When Ce$_2$Rb$_3$S$_6$Th [C2/m] is calculated with r2SCAN+rVV10, the Bader volume averaged over Rb sites is 27.9 Å3, the Bader volume averaged over Ce sites is 21.5 Å3, the Bader volume averaged over Th sites is 21.7 Å3 and the Bader volume averaged over S sites is 33.7 Å3.

When DyFe6Ge6 [Cmcm] is calculated with DFT-r2SCAN, the Bader volume averaged over Dy sites is 15.0 Å3, the Bader volume averaged over Fe sites is 11.7 Å3 and the Bader volume averaged over Ge sites is 16.6 Å3.

When TiCuZn6 [Amm2] is calculated with DFT-r2SCAN, the Bader volume averaged over Ti sites is 11.1 Å3, the Bader volume averaged over Cu sites is 14.1 Å3 and the Bader volume averaged over Zn sites is 14.6 Å3.

We ran DFT-r2SCAN on GeSc$_3$Se$_2$ [Immm] and found that its Bader volume averaged over Sc sites is 11.4 Å3, its Bader volume averaged over Ge sites is 30.7 Å3 and its Bader volume averaged over Se sites is 29.4 Å3.

We ran DFT-r2SCAN on Ag$_2$AuInSr [Imm2] and found that its Bader volume averaged over Sr sites is 20.0 Å3, its Bader volume averaged over Ag sites is 23.8 Å3, its Bader volume averaged over Au sites is 28.8 Å3 and its Bader volume averaged over In sites is 23.1 Å3.

We ran DFT-r2SCAN on Co$_3$La$_6$Zn [P2$_1$/m] and found that its Bader volume averaged over La sites is 29.8 Å3, its Bader volume averaged over Co sites is 23.4 Å3 and its Bader volume averaged over Zn sites is 30.0 Å3.

We ran DFT-r2SCAN on NPdTi$_2$Zr [P4/mmm] and found that its Bader volume averaged over Zr sites is 13.6 Å3, its Bader volume averaged over Ti sites is 11.0 Å3, its Bader volume averaged over Pd sites is 27.4 Å3 and its Bader volume averaged over N sites is 11.6 Å3.

When GePa$_2$S$_6$ [Pnnm] is calculated with r2SCAN+rVV10, the Bader volume averaged over Pa sites is 19.1 Å3, the Bader volume averaged over Ge sites is 15.7 Å3 and the Bader volume averaged over S sites is 29.1 Å3.

We ran DFT-r2SCAN on Ba$_4$GeP [I4$_1$/amd] and found that its Bader volume averaged over Ba sites is 34.2 Å3, its Bader volume averaged over Ge sites is 58.2 Å3 and its Bader volume averaged over P sites is 46.7 Å3.

When HfMoSb$_4$ [Cm] is calculated with DFT-r2SCAN, the Bader volume averaged over Hf sites is 15.2 Å3, the Bader volume averaged over Mo sites is 17.2 Å3 and the Bader volume averaged over Sb sites is 26.6 Å3.

When KRhHF6 [P1] is calculated with DFT-r2SCAN, the Bader volume averaged over K sites is 19.2 Å3, the Bader volume averaged over Rh sites is 10.7 Å3, the Bader volume averaged over H sites is 0.8 Å3 and the Bader volume averaged over F sites is 15.2 Å3.

We ran DFT-r2SCAN on Rh$_3$Si$_7$Y [R$\bar{3}$c] and found that its Bader volume averaged over Y sites is 13.8 Å3, its Bader volume averaged over Rh sites is 18.7 Å3 and its Bader volume averaged over Si sites is 13.6 Å3.

When Nb2Pd4Pt [C2/m] is calculated with DFT-r2SCAN, the Bader volume averaged over Nb sites is 12.9 Å3, the Bader volume averaged over Pd sites is 16.2 Å3 and the Bader volume averaged over Pt sites is 18.2 Å3.

When Mo$_6$Nb$_3$W [P2$_1$/m] is calculated with DFT-r2SCAN, the Bader volume averaged over Nb sites is 14.7 Å3, the Bader volume averaged over W sites is 17.1 Å3 and the Bader volume averaged over Mo sites is 16.9 Å3.

We ran r2SCAN+U on Co$_3$F$_5$O [Pm] and found that its Bader volume averaged over Co sites is 8.8 Å3, its Bader volume averaged over O sites is 13.2 Å3 and its Bader volume averaged over F sites is 12.3 Å3.

We ran r2SCAN+rVV10 on Cs$_3$In$_2$P$_3$ [P2$_1$/m] and found that its Bader volume averaged over Cs sites is 38.1 Å3, its Bader volume averaged over In sites is 20.9 Å3 and its Bader volume averaged over P sites is 35.9 Å3.

We ran DFT-r2SCAN on Ir$_8$MnRh$_2$ [C2/m] and found that its Bader volume averaged over Mn sites is 9.0 Å3, its Bader volume averaged over Rh sites is 12.9 Å3 and its Bader volume averaged over Ir sites is 14.9 Å3.

When Ba$_5$P$_8$ [C2/m] is calculated with r2SCAN+rVV10, the Bader volume averaged over Ba sites is 28.8 Å3 and the Bader volume averaged over P sites is 30.0 Å3.

When TaNb6Sn [Pm-3] is calculated with DFT-r2SCAN, the Bader volume averaged over Ta sites is 19.9 Å3, the Bader volume averaged over Nb sites is 17.5 Å3 and the Bader volume averaged over Sn sites is 23.0 Å3.

When Br$_2$ClCu$_2$Tl [Cmcm] is calculated with r2SCAN+rVV10, the Bader volume averaged over Tl sites is 31.6 Å3, the Bader volume averaged over Cu sites is 13.9 Å3, the Bader volume averaged over Br sites is 33.0 Å3 and the Bader volume averaged over Cl sites is 24.0 Å3.

When AlYZn$_2$ [Cmcm] is calculated with DFT-r2SCAN, the Bader volume averaged over Y sites is 17.1 Å3, the Bader volume averaged over Zn sites is 22.6 Å3 and the Bader volume averaged over Al sites is 14.9 Å3.

We ran DFT-r2SCAN on BeCrCm$_3$S$_7$ [P6$_3$] and found that its Bader volume averaged over Be sites is 2.0 Å3, its Bader volume averaged over Cr sites is 9.5 Å3, its ⟨V$_{Bader}$⟩(Cm) is 19.3 Å3 and its Bader volume averaged over S sites is 25.7 Å3.

When Ce$_2$Cl$_6$Rb [C2/c] is calculated with r2SCAN+U, the Bader volume averaged over Rb sites is 28.0 Å3, the Bader volume averaged over Ce sites is 21.0 Å3 and the Bader volume averaged over Cl sites is 31.2 Å3.

We ran DFT-r2SCAN on As$_2$HfTe$_2$Zr [Imm2] and found that its Bader volume averaged over Hf sites is 14.2 Å3, its Bader volume averaged over Zr sites is 14.4 Å3, its Bader volume averaged over As sites is 25.2 Å3 and its Bader volume averaged over Te sites is 31.9 Å3.

We ran DFT-r2SCAN on Ca$_2$Ga$_3$Ir$_4$Zr [P$\bar{4}$m2] and found that its Bader volume averaged over Ca sites is 13.5 Å3, its Bader volume averaged over Zr sites is 14.4 Å3, its Bader volume averaged over Ir sites is 26.1 Å3 and its Bader volume averaged over Ga sites is 14.8 Å3.

We ran r2SCAN+rVV10 on AcCsS$_3$Sn [P2$_1$/m] and found that its Bader volume averaged over Cs sites is 39.2 Å3, its Bader volume averaged over Ac sites is 25.3 Å3, its Bader volume averaged over Sn sites is 25.0 Å3 and its Bader volume averaged over S sites is 36.9 Å3.

We ran DFT-r2SCAN on LaSc3Ni8 [P3m1] and found that its Bader volume averaged over La sites is 19.3 Å3, its Bader volume averaged over Sc sites is 10.9 Å3 and its Bader volume averaged over Ni sites is 14.8 Å3.

We ran DFT-r2SCAN on CrGa2Al8 [C2/m] and found that its Bader volume averaged over Cr sites is 15.3 Å3, its Bader volume averaged over Ga sites is 19.6 Å3 and its Bader volume averaged over Al sites is 14.8 Å3.

When MgPt$_2$Zn$_2$ [P4/mbm] is calculated with DFT-r2SCAN, the Bader volume averaged over Mg sites is 6.2 Å3, the Bader volume averaged over Pt sites is 23.7 Å3 and the Bader volume averaged over Zn sites is 11.4 Å3.

We ran DFT-r2SCAN on NaP$_2$Ru$_2$ [I4/mmm] and found that its Bader volume averaged over Na sites is 8.1 Å3, its Bader volume averaged over Ru sites is 17.5 Å3 and its Bader volume averaged over P sites is 17.1 Å3.

We ran DFT-r2SCAN on Sr4Pd3P [Pmm2] and found that its Bader volume averaged over Sr sites is 21.3 Å3, its Bader volume averaged over Pd sites is 33.9 Å3 and its Bader volume averaged over P sites is 31.7 Å3.

We ran DFT-r2SCAN on Cr$_2$Cs$_2$O$_7$ [P$\bar{1}$] and found that its Bader volume averaged over Cs sites is 35.8 Å3, its Bader volume averaged over Cr sites is 7.5 Å3 and its Bader volume averaged over O sites is 18.9 Å3.